Simulation summary

Formula  Symmetry  Case  Functional  Remark  Result
reaction Mo(C2H4)(CO)3(g) → Mo(CO)3(g) + C2H4(g)  -  -  ωB97M-V//ωB97X-D3(BJ)  not checked against measurements  bond dissociation energy at 0 K 1.24 eV
4H-carborundum  P6_3mc, #186  point defect V_C, ground-state structure at each charge state q  DD-r2SCAN  not checked against measurements  (+/0) level relative to the valence band maximum 1.99 eV; dε(+1/0)/dP, referenced to the VBM -5 meV/GPa; d[EC − ε(+1/0)]/dP 8 meV/GPa
alpha-aluminum(III) oxide  R-3c, #167  point defect La_Al  DD-RSH-CAM  less sure for a partly filled d or f shell; a charge may not be stable; the host's gap may be too wide  (2+/+) level relative to the valence band maximum 1.83 eV; (2+/+) level's depth below the conduction band minimum 8.15 eV; (+/0) level relative to the valence band maximum 1.96 eV; (+/0) level's depth below the conduction band minimum 8.02 eV
P adatom layer on the (0001) face of ruthenium  -  lateral cell area: 1.02 nm²  optB88-vdW//rev-vdW-DF2  -  adlayer formation energy per adsorbate at 13.8/nm², with gaseous PH3 and H2 as reference states -1.33 eV; adlayer formation energy per adsorbate at 15.7/nm², with gaseous PH3 and H2 as reference states -1.09 eV
clean Si(001)-(2×1) surface, εxx = εyy = +3.0%  -  reaction SiH2Cl2(g) → SiHCl2* + H* (dissociative adsorption) at the two atoms of one dimer (bare Si and bare Si), lateral cell area of 2.51 nm²  transition-state theory on HSE06-D3(BJ)//r2SCAN+rVV10  r2SCAN+rVV10 missed its lab check on barriers  decadic logarithm of the rate per available site in 1/s, from the gas phase over the barrier, at 1 Torr and 400 °C 3.8; decadic logarithm of the rate per available site in 1/s, from the gas phase over the barrier, at 1 Torr and 600 °C 3.3; decadic logarithm of the rate per available site in 1/s, from the gas phase over the barrier, at 1 Torr and 800 °C 3.0; decadic logarithm of the rate per available site in 1/s, from the gas phase over the barrier, at 1 Torr and 1000 °C 2.8; log10[k(400 °C)/s⁻¹], starting from the adsorbed state 10.4; log10[k(600 °C)/s⁻¹], starting from the adsorbed state 10.7
layered hexagonal (held flat) AlN with Y on 16.7% of the cation sites  -  clamped to the wurtzite phase's (0001) plane at -1% biaxial strain, one quasi-random Al40Y8N48 cell  HSE06 on r2SCAN+rVV10 geometries  this method missed its lab check  computed energy gap (counting any defect levels) 3.44 eV
gas-phase reaction BiH2(OEt) → BiH2 + OEt  -  -  r2SCAN-D4//PBE0-D3(BJ)  not checked against measurements  bond dissociation enthalpy at 298 K 213.6 kJ/mol
Σ3 (771)/(113)[1-10] asymmetric tilt grain boundary in rock-salt TiN  -  -  LAK + Landauer transport  the same calculation in r2SCAN missed its lab check on pure metals' clean boundaries  specific resistance 1.29 fΩ m²; average reflection probability R for electrons incident from the (771) grain 62.2 %; average reflection probability R for electrons incident from the (113) grain 61.4 %; area-normalised Landauer conductance, G/A 0.4789 ×10¹⁵ S/m²